According to HSE06+D3, monoclinic CH4 [C2/c] (at 4 GPa) has a volume of 6.4 Å³/atom.
At the PET-OMat-S (machine-learned potential) level, orthorhombic YScPdCu [Amm2] shows a bulk modulus of 80 GPa.
According to B3PW91, tetragonal MgCl2 [P4_2/mnm] has a computed band gap of 6.44 eV. Measurements on MgCl2 (R-3m) find a band gap of 9.2 eV.
At the GAM level, ZrGeO4 [Cmmm] (-1.5% biaxial strain in the (001) plane) shows a lowest optical phonon at the zone centre (negative if imaginary) of 126.5 cm⁻¹, a mean electronic relative permittivity of 4.854 and a long-wavelength refractive index (mean over directions) of 2.203.